SnGe₃SeTe₃ (space group Pm)
functional: HSE06
calculated largest energy gap near the Fermi level: 0.604 eV
calculated occupied-unoccupied gap: 0.604 eV